Formula  Space group  Case  Method  Remark  Specific surface energy [J/m²]
MgAg2Cu  I4/mmm  (100) surface, 4.0 Å film  EAM (force field)  -  0.8
Al2B2N3As  #8  (010) slab, 5.3 Å film  DFT (r2SCAN)  -  1.1
Pt2ZrSr  #123  (110) slab, 12.0 Å film  HISS  doubtful: it includes the strain energy of another functional's geometry  0.9
WTa  #227  (110) slab, 6.8 Å film  r2SCAN+SOC  -  3.1